Simulation summary

According to r2SCAN+rVV10, the ligand transfer F* + SOCl2 → Cl* + SOFCl, which hands Cl to a top Sc atom (originally bonded to 5 F) on ScF3(100) at its fivefold site (1.62 nm² cell) has a Cl-Sc distance at the transition state (a bond that the reaction forms) of 2.45 Å, a S-F distance at the transition state (a bond that the reaction forms) of 2.14 Å, a S-Cl distance at the transition state (a bond that the reaction breaks) of 2.79 Å and a lower bound on the transition state's imaginary frequency of 94 cm-1.